DFT results

Compound, System, Theory, Remark, ¹⁷O C_Q [MHz], Quadrupole asymmetry parameter η
a-InGaZnO4 cooled at a rate of 270 × 10¹² K/s, "O atom (bonded to 1 In, 1 Ga and 1 Zn; to 1 In, 2 Ga and 1 Zn without the defect; 1.43 Å from the defect) at an O vacancy (charge +2; the missing O was bonded to 1 In and 2 Ga; nearest metals Ga at 2.1 Å, In at 2.2 Å, Ga at 2.4 Å, Zn at 3.0 Å and Ga at 3.0 Å)", DFT-r2SCAN, such values missed their lab check; a learned potential made the glass; includes a lasting rearrangement of the glass, 4.60, 0.63